Simulation summary

According to B3LYP-D4/C-PCM, the second TS for breaking the Sc-O bond of Sc(OH)F(H2O)-OSc(OH)2(H2O) (model cluster for Sc2O3) by H2O2 in water without O-O scission (3 further explicit waters, etchant at 1 mol/L, a path on which the metal first binds the new group; at this point: H transfer) has a distance between the central Sc and the leaving O of 2.068 Å and a magnitude of the imaginary vibrational frequency of 385 cm-1. According to PBE0-D3(BJ)/SMD//B3LYP-D4, the aqueous cleavage of the Si-N bond of Si(NH2)3-NH2 (a cluster model of silicon nitride) by acid hydrolysis with H3O⁺ (1 further explicit water, etchant at 1 mol/L, associative path) (remark: this method missed its lab check; the change with temperature is unreliable; with so few waters the barrier may be far off; ωB97M-V's Si-N barriers are far below those from measured etch rates) has a lg(k/s⁻¹) per bond from Eyring theory at 80 °C and c(etchant) = 1 mol/L of 7.8 and a lg(k/s⁻¹) per bond from Eyring theory at 160 °C and c(etchant) = 1 mol/L of 9.0. At the HISS level, aluminum vacancy with incorporated hydrogen near the interface between amorphous Al2O3 and the amorphous InGaZnO4 beneath it (d_int = 1.8 Å (in a-Al2O3, from interface #1)) (remark: one site in one model; a metastable level in HSE06; the same calculation in HSE06 missed its lab check) shows an ε(-1/-2) − E_VBM, a-InGaZnO4 of 1.40 eV. At the r²SCAN+rVV10 level, rock salt Al0.75Sc0.25N with As on 4.17% of the anion sites (fully relaxed, single Al36Sc12N46As2 SQS) shows an average Bader charge of Al of 2.51 e, an average Bader charge of Sc of 1.90 e, an average Bader charge of N of -2.36 e and an average Bader charge of As of -2.29 e. At the detailed balance with unit sticking on optB88-vdW//rev-vdW-DF2 level, the Al(CH3)Cl2 adsorbate on the Al/Ru-terminated RuAl(110) facet (remark: the same calculation in rev-vdW-DF2 missed its lab check on binding energies) shows a log10 k_des(200 °C) in s⁻¹ of -4.5, a log10 k_des(300 °C) in s⁻¹ of -0.8 and a log10 k_des(400 °C) in s⁻¹ of 1.8. According to PBEsol on HSE06 geometries, a substitutional Au impurity at the Ga site (Au(Ga)) in zinc blende gallium(III) phosphide (charge +1, spin 3/2, about Td symmetry, nucleus: Ga with 4 P at 2.36 Å, 7.7 Å from the atom with the most spin, mean of 12 alike) (remark: the ground state is unsure; a mean over unlike nuclei or directions; not a gapped ground state in this method; the isotropic part lacks core polarization) has an isotropic hyperfine parameter a(⁶⁹Ga) of 1.84 MHz and a Ga-69 dipolar hyperfine constant A_dip (A∥ = A_iso + 2A_dip) of 0.58 MHz. At the r²SCAN+rVV10 on rescaled rev-vdW-DF2 geometries level, subsurface interstitial C under the stepped Ru(10-15) surface (1.0 C atoms/nm², most stable site up to 2.15 Å deep) (remark: the same calculation in rev-vdW-DF2 missed its lab check on pure metals) shows an absorption energy E_abs (C from gaseous CH4 minus 2 H2, negative values exothermic) of 2.02 eV and an energy relative to the C adatom of 0.88 eV. At the DD-r²SCAN level, the Sn-H pair (Sn(C)–H(i)) in diamond (carbon) (total magnetic moment 1 μB for q = 0 and 0 μB for q = -1) (remark: the pair isn't bound at some charges; such barriers missed their lab check, and real ones can be far lower) shows a nonradiative electron capture barrier in the Marcus approximation, charge state 0 before capture of 1.25 eV. At the rev-vdW-DF2 level, a 5-atom Sb cluster on bare Si(100), with buckled dimers (p(2×2)) (lowest form found, unreacted with the surface) (remark: the same calculation in r2SCAN+rVV10 missed its lab check; the intact adatom is only metastable) shows a per-atom dissociation energy of the supported cluster into isolated adatoms of 0.45 eV and an energy cost of splitting off one atom as an isolated adatom of -0.13 eV. According to HSE06 (partly with r²SCAN force constants) + T-matrix and Boltzmann transport, P on O's site in monoclinic HfO2 (P21/c) (threefold O site, charge -1, P relaxed off the site, no free-carrier scattering, 1e20 defects/cm³) (remark: the same calculation in r2SCAN missed its lab check on dopants that give free carriers; the defect's scattering is probably a little low; the host's anharmonic force constants fit less well than usual) has an average phonon-defect relaxation rate 1/τ at 1.5 THz, force-constant change only of 5.8 ns⁻¹, an average phonon-defect relaxation rate 1/τ at 2 THz, force-constant change only of 36 ns⁻¹, an average phonon-defect relaxation rate 1/τ at 3 THz, force-constant change only of 83 ns⁻¹, an average phonon-defect relaxation rate 1/τ at 4 THz, force-constant change only of 81 ns⁻¹, an average phonon-defect relaxation rate 1/τ at 6 THz, force-constant change only of 130 ns⁻¹ and an average phonon-defect relaxation rate 1/τ at 8 THz, force-constant change only of 130 ns⁻¹. According to r²SCAN+rVV10 on r²SCAN geometries, an extra rhodium atom in organosilicate glass (SiCOH) with one methyl group per three Si (q = +1, mean over supercells) (remark: not checked against measurements; the glass is a bond-switching model) has a migration barrier over 10 Å from the lowest-energy site of 0.80 eV. According to rev-vdW-DF2, Rh(acac)(CO)2_ad → Rh(CH3C(O)CHC(CH2)O)(CO)2_ad + H_ad on rhodium (211) bearing 7.3 preadsorbed CO per nm² (1.78 nm² cell, acac: acetylacetonate) (remark: the barrier may be too high, as the path starts above the reactants' lowest state) has a breaking C-H bond distance at the TS of 1.50 Å, a ν‡ (magnitude of the imaginary frequency, fixed slab) of 663 cm-1, a net adsorbate charge at the transition state from Bader analysis of -0.18 e and a zero-point energy correction to the forward activation energy of -0.12 eV. At the PBEsol ΔSCF on HSE06 geometries level, an O atom (bonded to 2 Si at 1.61 Å with an angle of 164°; 2.0 Å from the defect's centre; 4.1 Å into the amorphous SiO2 from the interface) at an O vacancy (charge 0; 4.4 Å into the amorphous SiO2 from the interface) in a stack of SiO2/4H-SiC(11-20) interface (remark: atoms' shifts narrowly missed their lab check; one small model of the interface) shows an O 1s chemical shift relative to the same atom in the absence of the defect of -0.03 eV, a contribution of initial-state effects to the oxygen 1s XPS shift compared with the same atom without the defect of 0.13 eV and an O 1s chemical shift due to final-state effects, relative to the same atom in the defect-free system of -0.16 eV. At the r²SCAN + Kubo-Greenwood on PBEsol geometries level, randomly placed Hf atoms on Mo sites in Mo (Im-3m) (12.0 per 100 lattice sites, atoms at rest, averaged over directions) shows a residual resistivity ρ0 of 11.8 micro-ohm cm and a residual electrical resistivity normalized by defect concentration of 0.98 μΩ cm per % of sites. At the DD-RSH-CAM level, Sn on Bi's site in BiSbTe3 (P2/m) (an ordered alloy) shows a distance between Sn and its nearest neighbor Te in the -1 charge state of 3.06 Å and a magnitude of the Sn displacement from its lattice site for defect charge -1 of 0.02 Å. According to RPBE at r²SCAN's lattice, the Zn-H pair (Zn(Ga)–H(i)) in zinc blende gallium(III) arsenide (charge state 0, C_3v symmetry) has a H–As bond length at the defect (64-site supercell, single k-point) of 1.533 Å. At the r2SCAN meta-GGA level, Si on Ga's site with added H near the interface of Al2O3 on GaN(0001) (at a depth of 3.5 Å in GaN, measured from interface 1 between its Ga face (0001) and Al2O3) (remark: one site in one model; the passivant doesn't stay bonded at the defect; its depth differs with its charge; not checked against measurements) shows a defect passivation energy with a reservoir of H2 molecules and a mid-gap Fermi level in GaN (negative for an exothermic reaction) of 0.82 eV. According to PBEsol on r²SCAN geometries, dissolved Ag in Mo3Al (Pm-3n) (rich limits set by the pure elements or spontaneous vacancies, ignoring other compounds) (remark: the same calculation in r2SCAN missed its lab check; this route is in doubt) has an activation energy for Mo-vacancy-mediated diffusion at equilibrium under Mo-rich conditions, referenced to the most stable site of 6.68 eV and an Al-rich equilibrium activation enthalpy of diffusion via V_Mo, with its most stable site as the zero of energy of 5.37 eV. According to r2SCAN meta-GGA, Bi on B's site in cubic BAs (F-43m) (in its lowest form at each charge) (remark: not checked against measurements) has a (2+/+) thermodynamic transition level above the valence band edge of 0.23 eV, a shift per unit pressure of the (+2/+1) defect level measured from the valence band edge, ET − EV of 0 meV/GPa and a pressure dependence of the (+2/+1) level depth below EC, d(EC − ET)/dP of -7 meV/GPa. At the HSE06 on r²SCAN+rVV10 geometries level, lithium and titanium co-doped GaN, rocksalt phase, at 2.08% and 4.17% of the cation sites, respectively (fully relaxed, single Ga45Ti2LiN48 SQS) (remark: this method missed its lab check) shows a calculated bandgap energy (counting any defect levels) of 2.0 eV. According to HSE06 on r²SCAN geometries, a Ga atom (bonded to 5 O; 3.98 Å from the defect) at an O vacancy (charge 0; the missing O was bonded to 1 In and 2 Ga; nearest metals Ga at 1.5 Å, Ga at 1.7 Å, In at 2.7 Å, Ga at 3.3 Å and Zn at 3.6 Å) in amorphous indium gallium zinc oxide with an atomic ratio of In:Ga:Zn = 3:2:1 (remark: such values missed their lab check; a learned potential made the glass) has a quadrupole interaction constant C_Q of the ⁷¹Ga nucleus of 19.6 MHz. At the HSE06 hybrid DFT level, the La-Mg pair (La(Al)–Mg(Al)) in α-aluminum oxide (lowest-energy structure taken separately for each charge) (remark: the supercell may bias an open shell's anisotropy; not checked against measurements) shows a formation energy change ΔE_form of the defect in charge state 0 for a -1.5% hydrostatic change in cell volume of 519 meV, a formation energy change ΔE_form of the defect in charge state 0 for a +1.5% hydrostatic change in cell volume of -510 meV, an E_form(ε_biax = -2%) − E_form(ε_biax = 0), (001) plane, q = 0 of 1357 meV, an E_form(ε_biax = +2%) − E_form(ε_biax = 0), (001) plane, q = 0 of -1296 meV, a change in defect formation energy at -1% strain under uniaxial stress along [100] for charge state 0, most favorable orientation of 201 meV and a change in defect formation energy at +1% strain under uniaxial stress along [100] for charge state 0, most favorable orientation of -277 meV. At the PBEsol on HSE06 geometries level, a substitutional Tc impurity at the Ti site (Tc(Ti)) in rutile titania (charge +1, spin 1, about C2 symmetry, nucleus: Ti with 6 O at 1.93 to 1.99 Å, 3.58 Å from the atom with the most spin, mean of 2 alike) (remark: hardly checked against measurements for such a metal) shows an A_iso(⁴⁷Ti) of -1.29 MHz and a ⁴⁷Ti anisotropic hyperfine coupling b (A∥ = a + 2b) of -0.29 MHz. According to r2SCAN meta-GGA, an O atom (bonded to 2 Ga and 1 Zn at 1.81 to 1.98 Å) in amorphous Ga-Zn oxide (Ga:Zn = 2:1) (defect-free, quenched sample 7) (remark: such values missed their lab check; a learned potential made the glass) has an oxygen-17 quadrupolar coupling C_Q of 5.42 MHz and an EFG asymmetry parameter η of 0.34.